r2SCAN+rVV10 on rescaled r2SCAN geometries predicts that F bound to the W vacancy in tungsten carbide (WC) (space group P$\bar{6}$m2, #187) (F with 2 W and 6 C neighbors, incl. W vacancy formation, μ_F from HF with H$_{2}$ as product, μ_W from pure W) (remark: not checked against measurements) has a dissolution energy neglecting zero-point vibrations of 8.20 eV and a zero-point-corrected dissolution energy (zero-point term from r²SCAN) of 8.18 eV. HSE06 on r2SCAN geometries gives interstitial Bi in amorphous La$_{2}$O$_{3}$ (total cell charge 0, mean over cells of the lowest-energy site) (remark: not checked against measurements; a learned potential made the glass; the glass settled further in some cells; this method may prefer other sites) a formation energy with μ_Bi set to the energy of an isolated Bi atom of -1.47 eV. RPBE on r2SCAN geometries predicts that a Ni$_{N}$ center in Ti$_{2}$CN (space group I4$_{1}$/amd, #141) (ordered alloy) (remark: not checked against measurements) has a Ni impurity formation energy, referenced to bulk Ni and N$_{2}$ of 4.66 eV. RPBE on r2SCAN geometries predicts that interstitial Ge in amorphous NbN (inserted into the largest voids, then relaxed, average over sites) (remark: not checked against measurements; a learned potential made the glass; the glass settled further at some sites) has a heat of solution relative to bulk Ge of 1.33 eV. DFT-r2SCAN predicts that Cl trapped at a vacancy of Si in Pd2Si (space group P-62m) (the lowest of the inequivalent Si sites, Cl next to 9 Pd, including the vacancy's formation, Cl taken from HCl with release of H2, removed Si referred to the pure element) (remark: not checked against measurements) has a dissolution energy neglecting zero-point vibrations of 3.06 eV and a solution energy E$_{sol}$ including zero-point energy of 3.04 eV. DFT-r2SCAN predicts that an extra Bi atom in amorphous W39Si23N38 (relaxed from the largest voids, mean over sites) (remark: not checked against measurements; a learned potential made the glass; an estimate, as the glass settled further at some sites; the glass settled further at some sites) has a heat of solution relative to bulk Bi of 2.29 eV. PBEsol on r2SCAN geometries predicts that a Bi$_{Si}$ center in iridium silicide (IrSi) (space group Pnma, #62) (Δμ$_{i}$ ≤ 0 and vacancy E$_{f}$ ≥ 0 as the only bounds on the rich limits, no limits from other compounds) (remark: not checked against measurements) has a heat of solution of bulk bismuth at the Ir-rich limit of 1.45 eV and a heat of solution of bulk bismuth at the Si-rich limit of 2.91 eV. RPBE on rescaled r2SCAN geometries gives Ar bound to the Si vacancy in titanium silicide (TiSi$_{2}$) (space group Cmcm, #63) (lowest of the inequivalent Si sites, Ar coordinated by 4 Ti and 8 Si, vacancy formation included, Ar from Ar gas, removed Si referenced to the pure element) (remark: not checked against measurements) a dissolution energy neglecting zero-point vibrations of 7.01 eV and a zero-point-corrected dissolution energy (zero-point term from r²SCAN) of 7.05 eV. DFT-r2SCAN gives interstitial Ca in amorphous LaAlO$_{3}$ (in charge state +2, E$_{F}$ = (E$_{VBM}$ + E$_{CBM}$)/2, averaged over the most favourable site per cell) (remark: not checked against measurements; a learned potential made the glass) a heat of solution relative to bulk Ca of -3.21 eV and a formation energy with μ_Ca set to the energy of an isolated Ca atom of -5.31 eV. r2SCAN+rVV10 on r2SCAN geometries predicts that an interstitial Sn in PSG, P/Si = 0.125 (total cell charge 0, mean over cells of the lowest-energy site) (remark: not checked against measurements; the glass is a bond-switching model) has a heat of solution relative to bulk Sn of 1.21 eV and a formation energy with μ_Sn set to the energy of an isolated Sn atom of -2.18 eV. PBEsol on r2SCAN geometries predicts that a Sb$_{N}$ center in tantalum nitride (Ta$_{4}$N$_{5}$) (space group I4/m, #87) (most stable of the symmetry-inequivalent sites, chemical-potential limits from the pure elements or the onset of spontaneous vacancies, other compounds neglected) (remark: not checked against measurements) has a heat of solution of bulk antimony at the Ta-rich limit of 5.24 eV and a heat of solution of bulk antimony at the N-rich limit of 7.51 eV. PBEsol on r2SCAN geometries predicts that a Mg$_{Mo}$ center in molybdenum carbide (Mo$_{2}$C) (space group Pbcn, #60) (Δμ$_{i}$ ≤ 0 and vacancy E$_{f}$ ≥ 0 as the only bounds on the rich limits, no limits from other compounds) (remark: not checked against measurements) has a heat of solution of bulk magnesium at the Mo-rich limit of 0.88 eV and a heat of solution of bulk magnesium at the C-rich limit of 0.57 eV. DD-PBE0 on r2SCAN geometries gives a-C:H (36% H) containing one added Ni atom (total cell charge 0, mean over cells of the lowest-energy site) (remark: not checked against measurements; the glass is a bond-switching model) a formation energy with μ_Ni set to the energy of an isolated Ni atom of -2.43 eV. optB86b-vdW on r2SCAN geometries gives a Pt$_{i}$ center in molybdenum nitride (MoN) (space group Pnma, #62) (remark: not checked against measurements; the perfect host can distort, which makes this less sure; it pushes an atom of N off its site) a dissolution energy of Pt, referenced to bulk Pt of 7.73 eV. RPBE on r2SCAN geometries gives a Sc$_{Hf}$ center in hafnium nitride (HfN) (space group Fm$\bar{3}$m, #225) (remark: not checked against measurements) a defect formation energy of dissolved Sc, chemical potentials fixed by bulk Sc and bulk Hf of -0.93 eV. DFT-r2SCAN gives Ti on Ni's site in Ni2Al3 (space group P-3m1) (rich limits set by the pure elements or spontaneous vacancies, ignoring other compounds) (remark: not checked against measurements) a heat of solution of bulk titanium at the Ni-rich limit of 3.08 eV and a heat of solution of bulk titanium at the Al-rich limit of 1.48 eV. RPBE on r2SCAN geometries predicts that a Bi$_{Ni}$ center in nickel silicide (Ni$_{3}$Si) (space group Pm$\bar{3}$m, #221) (remark: not checked against measurements) has a defect formation energy of dissolved Bi, chemical potentials fixed by bulk Bi and bulk Ni of 3.89 eV. optB86b-vdW on r2SCAN geometries predicts that a W$_{Si}$ center in nickel silicide (Ni$_{2}$Si) (space group Pnma, #62) (remark: not checked against measurements) has a defect formation energy of dissolved W, chemical potentials fixed by bulk W and bulk Si of 2.77 eV. PBEsol on r2SCAN geometries gives a Ni$_{N}$ center in niobium nitride (NbN) (space group P$\bar{6}$m2, #187) (Δμ$_{i}$ ≤ 0 and vacancy E$_{f}$ ≥ 0 as the only bounds on the rich limits, no limits from other compounds) (remark: not checked against measurements) a heat of solution of bulk nickel at the Nb-rich limit of 4.61 eV and a heat of solution of bulk nickel at the N-rich limit of 7.28 eV. RPBE on r2SCAN geometries gives interstitial Y in amorphous W$_{36}$Si$_{14}$N$_{50}$ (inserted into the largest voids, then relaxed, average over sites) (remark: not checked against measurements; a learned potential made the glass; an estimate, as the glass settled further at some sites) a heat of solution relative to bulk Y of -2.29 eV. DFT-r2SCAN predicts that a Zn$_{N}$ center in titanium tantalum nitride (TiTaN$_{2}$) (space group I4$_{1}$/amd, #141) (ordered alloy) (remark: not checked against measurements) has a Zn impurity formation energy, referenced to bulk Zn and N$_{2}$ of 6.66 eV. DFT-r2SCAN gives a Pd$_{i}$ center in niobium nitride (Nb$_{4}$N$_{3}$) (space group I4/mmm, #139) (remark: not checked against measurements) a dissolution energy of Pd, referenced to bulk Pd of 4.05 eV. optB86b-vdW on r2SCAN geometries gives Sn on Mo's site in MoP (space group P-6m2) (rich limits set by the pure elements or spontaneous vacancies, ignoring other compounds) (remark: not checked against measurements) a heat of solution of bulk tin at the Mo-rich limit of 4.86 eV and a heat of solution of bulk tin at the P-rich limit of 3.49 eV. PBEsol on r2SCAN geometries gives a Mg$_{Al}$ center in AuAl$_{2}$ intermetallic (space group Fm$\bar{3}$m, #225) (Δμ$_{i}$ ≤ 0 and vacancy E$_{f}$ ≥ 0 as the only bounds on the rich limits, no limits from other compounds) (remark: not checked against measurements) a heat of solution of bulk magnesium at the Au-rich limit of -0.61 eV and a heat of solution of bulk magnesium at the Al-rich limit of 0.07 eV. RPBE on rescaled r2SCAN geometries predicts that B trapped at a vacancy in Hf (space group P63/mmc) (B next to 6 Hf, including the vacancy's formation, B taken from α-rhombohedral B) (remark: not checked against measurements; a site further from the vacancy may bind it more) has a dissolution energy neglecting zero-point vibrations of 1.70 eV. PBEsol on r2SCAN geometries gives Ga on C's site in W2C (space group P-31m) (the lowest of the inequivalent sites, rich limits set by the pure elements or spontaneous vacancies, ignoring other compounds) (remark: not checked against measurements) a heat of solution of bulk gallium at the W-rich limit of 4.68 eV and a heat of solution of bulk gallium at the C-rich limit of 4.89 eV. DD-PBE0 on r2SCAN geometries predicts that a-SiO$_{2}$ (1 OH : 6 Si) with a single Ag interstitial (in charge state +2, E$_{F}$ = (E$_{VBM}$ + E$_{CBM}$)/2, averaged over the most favourable site per cell) (remark: not checked against measurements; the glass is a bond-switching model; an electronic state is unsure; this method may prefer other sites) has a formation energy with μ_Ag set to the energy of an isolated Ag atom of 2.14 eV. HSE06 on r2SCAN geometries gives interstitial Co in amorphous Y$_{2}$Si$_{2}$O$_{7}$ (total cell charge 0, mean over cells of the lowest-energy site) (remark: not checked against measurements; a learned potential made the glass; the glass settled further in some cells) a formation energy with μ_Co set to the energy of an isolated Co atom of -0.79 eV. r2SCAN+rVV10 on rescaled r2SCAN geometries gives N trapped at a vacancy of O in IrO2 (space group P42/mnm) (N next to 3 Ir and 1 O, including the vacancy's formation, N taken from NH3 with release of H2, removed O referred to the pure element) (remark: not checked against measurements) a dissolution energy neglecting zero-point vibrations of 2.92 eV and a zero-point-corrected dissolution energy (zero-point term from r²SCAN) of 2.53 eV. DFT-r2SCAN gives a W$_{Si}$ center in ruthenium silicide (RuSi) (space group Pm$\bar{3}$m, #221) (Δμ$_{i}$ ≤ 0 and vacancy E$_{f}$ ≥ 0 as the only bounds on the rich limits, no limits from other compounds) (remark: not checked against measurements; may not be converged with the cell's size) a heat of solution of bulk tungsten at the Ru-rich limit of 2.56 eV and a heat of solution of bulk tungsten at the Si-rich limit of 2.83 eV. optB86b-vdW on r2SCAN geometries predicts that a Ta$_{Nb}$ center in niobium carbide (NbC) (space group Fm$\bar{3}$m, #225) (remark: not checked against measurements) has a defect formation energy of dissolved Ta, chemical potentials fixed by bulk Ta and bulk Nb of -0.12 eV. DFT-r2SCAN gives a Ta$_{i}$ center in titanium aluminum nitride (TiAlN$_{2}$) (space group I4$_{1}$/amd, #141) (ordered alloy) (remark: not checked against measurements; it pushes an atom of Al off its site) a dissolution energy of Ta, referenced to bulk Ta of 9.04 eV.